{"compound": "Ca2(O2)F2", "space_group": "C2/m", "system": "temperature: 300", "method": "PET-OMAD, anharmonic (SCPH), static frequency at 300 K, on a structure that the potential relaxed and DFT didn't", "static frequency of the lowest Γ-point optical phonon at 300 K from SCPH with a machine-learned potential [1/cm]": 141}
{"compound": "Mg11Cd4SnTe16", "space_group": "I-42m", "system": "temperature: 300", "method": "PET-OMAD, anharmonic (SCPH), static frequency at 300 K, on a structure that the potential relaxed and DFT didn't", "static frequency of the lowest Γ-point optical phonon at 300 K from SCPH with a machine-learned potential [1/cm]": 27}